First-principles data

tetragonal TiPt5Zn2 (#139)
functional: r²SCAN
Fermi-level DOS including spin-orbit effects: 0.52 per eV per atom
cohesive energy including spin-orbit coupling: 4.89 eV per atom

MgAu4Zn3 (P4/mmm)
functional: r²SCAN
ωp: 8.63 eV
vF,rms: 14.2 ×10⁵ m/s
electrical resistivity times electron MFP: 9.53 ×10⁻¹⁶ Ω m²
minimum unscreened plasma frequency: 8.33 eV
maximum plasma frequency: 8.77 eV
resistivity × MFP along the best axis: 9.22 ×10⁻¹⁶ Ω m²

orthorhombic AcH(CN2) (#63)
functional: HSE
calculated Eg^dir: 4.62 eV
calculated band gap in the presence of spin-orbit coupling: 4.49 eV
calculated SOC-corrected minimum direct gap: 4.55 eV

tetragonal TaNiIrPt (#119)
functional: r²SCAN
Fermi-level DOS including spin-orbit effects: 0.66 per eV per atom
cohesive energy including spin-orbit coupling: 6.51 eV per atom

rhombohedral SnVS2 (#166), Mössbauer hyperfine parameters of 119Sn
functional: r²SCAN
Sn isomer shift relative to CaSnO3 or SnO2: 2.99 mm/s
nuclear quadrupole splitting of Sn: -0.77 mm/s
Sn-site Vzz: 9.30 ×10²¹ V/m²
(Vxx − Vyy)/Vzz at the Sn site: 0.10

trigonal Y2Ni3PtIn2 (#156)
functional: r²SCAN
ħω_p (intraband, unscreened): 4.41 eV
minimum principal-axis bare plasma energy ħω_p,min: 3.62 eV
lowest-energy plasmon: 12.85 eV
plasmonic FOM (−Re ε/Im ε) at 633 nm: 0.34
absorptance averaged over the solar spectrum in the opaque limit: 39 %
fraction of daylight transmitted by a 10-nm-thick film: 32 %

VPd6Sb (P4/mmm)
functional: r²SCAN
ωp: 3.01 eV
vF,rms: 3.08 ×10⁵ m/s
electrical resistivity times electron MFP: 18.4 ×10⁻¹⁶ Ω m²
minimum unscreened plasma frequency: 2.96 eV
maximum plasma frequency: 3.10 eV
resistivity × MFP along the best axis: 18.1 ×10⁻¹⁶ Ω m²

monoclinic TlRu(SO4)2 (#12)
functional: HSE
calculated Eg^dir: 2.40 eV